Crystal; Space group; Functional; Result
SO3; Ama2; r²SCAN+rVV10; "mean Bader charge on sulfur atoms 3.87 e; mean Bader charge on oxygen atoms -1.29 e"
C4H6N14Ni; P-1, No. 2; r²SCAN+rVV10; "mean Bader charge on nickel atoms 1.29 e; mean Bader charge on carbon atoms 0.72 e; mean Bader charge on nitrogen atoms -0.36 e; mean Bader charge on hydrogen atoms 0.14 e"
Ca2Pd3Bi2; C2/m; r²SCAN; "mean Bader charge on calcium atoms 1.40 e; mean Bader charge on palladium atoms -0.68 e; mean Bader charge on bismuth atoms -0.37 e"
Mg-Fe-Al compound MgFe2Al10; Cmcm, No. 63; r²SCAN; "mean Bader charge on magnesium atoms 1.61 e; mean Bader charge on iron atoms -3.84 e; mean Bader charge on aluminum atoms 0.61 e"
Cs2NaBiCl6; R-3; r²SCAN+rVV10; "mean Bader charge on cesium atoms 0.89 e; mean Bader charge on sodium atoms 0.88 e; mean Bader charge on bismuth atoms 1.77 e; mean Bader charge on chlorine atoms -0.74 e"
AgSnTeSe4; Imma, No. 74; r²SCAN+rVV10; "mean Bader charge on silver atoms 0.37 e; mean Bader charge on tin atoms 1.19 e; mean Bader charge on tellurium atoms 0.84 e; mean Bader charge on selenium atoms -0.60 e"
CsUTe6; Pnma; r²SCAN+rVV10; "mean Bader charge on cesium atoms 0.79 e; mean Bader charge on uranium atoms 1.66 e; mean Bader charge on tellurium atoms -0.41 e"
Zr-W compound Zr4W3; P6/mmm, No. 191; r²SCAN; "mean Bader charge on zirconium atoms 0.83 e; mean Bader charge on tungsten atoms -1.11 e"
Rb2CeCl4F2; C2/m; r²SCAN+rVV10; "mean Bader charge on rubidium atoms 0.89 e; mean Bader charge on cerium atoms 2.37 e; mean Bader charge on chlorine atoms -0.69 e; mean Bader charge on fluorine atoms -0.69 e"
yttrium cobalt ruthenium boride YCoRuB2; I-4m2, No. 119; r²SCAN; "mean Bader charge on yttrium atoms 1.80 e; mean Bader charge on cobalt atoms -0.17 e; mean Bader charge on ruthenium atoms -0.61 e; mean Bader charge on boron atoms -0.51 e"
sodalite-type Cd4Al6O12S; -; r²SCAN; "mean Bader charge on cadmium atoms 1.24 e; mean Bader charge on aluminum atoms 2.57 e; mean Bader charge on oxygen atoms -1.62 e; mean Bader charge on sulfur atoms -0.91 e"
magnesium tantalum iridium antimonide MgTa2Ir3Sb3; Cc, No. 9; r²SCAN; "mean Bader charge on magnesium atoms 1.64 e; mean Bader charge on tantalum atoms 1.54 e; mean Bader charge on iridium atoms -1.68 e; mean Bader charge on antimony atoms 0.11 e"
Hf-Co-Ni compound HfCo4Ni; F-43m, No. 216; r²SCAN; "mean Bader charge on hafnium atoms 1.62 e; mean Bader charge on cobalt atoms -0.34 e; mean Bader charge on nickel atoms -0.25 e"
Rh2NbSi; P4/mmm; r²SCAN; "mean Bader charge on rhodium atoms -1.01 e; mean Bader charge on niobium atoms 0.98 e; mean Bader charge on silicon atoms 1.04 e"
strontium gallium arsenide SrGaAs; Pnma, No. 62; r²SCAN+rVV10; "mean Bader charge on strontium atoms 1.41 e; mean Bader charge on gallium atoms 0.05 e; mean Bader charge on arsenic atoms -1.46 e"
Fe8Al4C; Pmm2; r²SCAN; "mean Bader charge on iron atoms -0.39 e; mean Bader charge on aluminum atoms 1.22 e; mean Bader charge on carbon atoms -1.79 e"
Na2HgSnTe4; C2; r²SCAN+rVV10; "mean Bader charge on sodium atoms 0.84 e; mean Bader charge on mercury atoms 0.18 e; mean Bader charge on tin atoms 0.85 e; mean Bader charge on tellurium atoms -0.68 e"
Sc5GeSb2; Pnma; r²SCAN; "mean Bader charge on scandium atoms 1.28 e; mean Bader charge on germanium atoms -2.37 e; mean Bader charge on antimony atoms -2.01 e"
CaAgW2O8; P-1; r²SCAN; "mean Bader charge on silver atoms 1.09 e; mean Bader charge on calcium atoms 1.67 e; mean Bader charge on tungsten atoms 3.08 e; mean Bader charge on oxygen atoms -1.12 e"
barium gold silicide Ba3Au2Si4; C2/m, No. 12; r²SCAN; "mean Bader charge on barium atoms 1.28 e; mean Bader charge on gold atoms -1.18 e; mean Bader charge on silicon atoms -0.37 e"
La-Ru-Zn compound La2RuZn3; R-3m, No. 166; r²SCAN; "mean Bader charge on lanthanum atoms 1.16 e; mean Bader charge on ruthenium atoms -1.03 e; mean Bader charge on zinc atoms -0.43 e"
titanium aluminum antimonide Ti5Al2Sb; I4/mcm, No. 140; r²SCAN; "mean Bader charge on titanium atoms 0.83 e; mean Bader charge on aluminum atoms -1.16 e; mean Bader charge on antimony atoms -1.82 e"
La-Zn-In compound La2Zn5In3; Ibam, No. 72; r²SCAN; "mean Bader charge on lanthanum atoms 1.47 e; mean Bader charge on zinc atoms -0.33 e; mean Bader charge on indium atoms -0.42 e"
Y2PCl2; P-3m1, No. 164; r²SCAN+rVV10; "mean Bader charge on yttrium atoms 1.84 e; mean Bader charge on phosphorus atoms -2.07 e; mean Bader charge on chlorine atoms -0.81 e"
strontium zinc fluoride Sr4Zn3F14; P-62m, No. 189; r²SCAN; "mean Bader charge on strontium atoms 1.73 e; mean Bader charge on zinc atoms 1.51 e; mean Bader charge on fluorine atoms -0.82 e"
Y6SnSi2Te3; C2/m, No. 12; r²SCAN+rVV10; "mean Bader charge on yttrium atoms 1.72 e; mean Bader charge on tin atoms -1.88 e; mean Bader charge on silicon atoms -2.11 e; mean Bader charge on tellurium atoms -1.39 e"
Ti-Pd-Zn compound Ti3PdZn6; P21/m, No. 11; r²SCAN; "mean Bader charge on titanium atoms 1.08 e; mean Bader charge on palladium atoms -0.69 e; mean Bader charge on zinc atoms -0.42 e"
Y3Zn2Ga; P4/mmm; r²SCAN; "mean Bader charge on yttrium atoms 1.48 e; mean Bader charge on zinc atoms -1.43 e; mean Bader charge on gallium atoms -1.56 e"
ordered Sr0.5Ca0.5Pt5; Pmmm, No. 47; r²SCAN; "mean Bader charge on strontium atoms 1.48 e; mean Bader charge on calcium atoms 1.51 e; mean Bader charge on platinum atoms -0.30 e"
Yb-Mg-Cd compound YbMgCd2; Fm-3m, No. 225; r²SCAN; "mean Bader charge on ytterbium atoms 1.25 e; mean Bader charge on magnesium atoms 1.42 e; mean Bader charge on cadmium atoms -1.34 e"
La8Bi4AsTe3; R-3m; r²SCAN+rVV10; "mean Bader charge on lanthanum atoms 1.55 e; mean Bader charge on bismuth atoms -1.60 e; mean Bader charge on arsenic atoms -1.79 e; mean Bader charge on tellurium atoms -1.40 e"
uranium iron phosphide UFe2P2; I4/mmm, No. 139; r²SCAN; "mean Bader charge on uranium atoms 1.52 e; mean Bader charge on iron atoms 0.17 e; mean Bader charge on phosphorus atoms -0.94 e"